DFT results

CuFeF6 (R-3) (start: HSE06) was studied in G0W0@HSE06, where its HSE06+G0W0 band gap equals 4.41 eV, its G0W0/HSE06 lowest spin-allowed direct bandgap equals 4.58 eV, its exchange splitting of the conduction band minimum from G0W0 on top of HSE06 equals 2.50 eV and its VBM spin splitting (G0W0, HSE06 starting point) equals 0.82 eV.